DFT results

TaVSi [P-62m, No. 189], neutral Si on the vanadium site (Si_V), 27-atom cell / HSE06 hybrid DFT / DOS near EF (about ±0.4 eV): 0.277 states/eV per atom / spin polarisation of the electronic states near the Fermi level: -5.13 % / net magnetic moment of the simulation cell (spin only): 10.09 μ_B / max. atomic spin moment ms: 1.537 μ_B
tin(II) selenide [P2_1/m, No. 11], 2D slab, 1 layer / r2SCAN+rVV10 (remark: doubtful: the cells may differ in a second way, such as a distortion that only some of them made, so their differences needn't come from the stated change) / cleavage energy: 0.50 J/m2
CaGa4O7 [C2/c, No. 15], substitutional As impurity at the O site (As_O) (site 3 of 4), 1 in 14 / r2SCAN0 / computed widest DOS gap near the Fermi level EF: 3.177 eV / computed energy of the lowest unoccupied state relative to the highest occupied state: 3.177 eV / net magnetic moment of the simulation cell (spin only): 1 μ_B / max. atomic spin moment ms: 0.407 μ_B
Na2CdSiSeS3 [Cm, No. 8] / HSEsol / me*: 0.27 m0
HfPt2S2Se4 [C2/m, No. 12], 2D slab, 1 layer / rev-vdW-DF2 / hole conductivity effective mass (directional harmonic mean): 0.849 m0
hexagonal close-packed barium metal, (0001) surface, 3.6 Å film / MACE-MPA-0 (machine-learned potential) / surface energy: 0.29 J/m2
Ta3Nb8 [C2/m, No. 12] / r2SCAN+SOC (remark: doubtful: it includes the strain energy of another functional's geometry) / formation energy from the elements: 0.00 eV per atom
LiPrGe [P-62m, No. 189] / r2SCAN meta-GGA / computed energy gap: 0.00 eV
ZrTi4NbN6 [P2/m, No. 10], neutral Nb on the Ti site (Nb_Ti) (site 1 of 2), 24-atom cell, from the pure elements / PET-OMat-S (machine-learned potential) / formation energy: 1.54 eV
silver sulphite [P2_1/c, No. 14], (001) surface, 14.1 Å film / HSE06 hybrid DFT / computed Eg^dir: 4.141 eV [experiment: bulk Ag2SO3 (P21/c): optical gap = 3.31 eV (powder, UV-vis diffuse reflectance)]
Ti5GaSb2 [I4/mcm, No. 140], neutral Ga on the Ti site (Ga_Ti) (6-fold site), 32-atom cell / HSE06 hybrid DFT / DOS near EF (about ±0.4 eV): 0.515 states/eV per atom
Y2O2BrI [P4mm, No. 99], 2D slab, 1 layer / HSE06+D3 / cleavage energy: 0.19 J/m2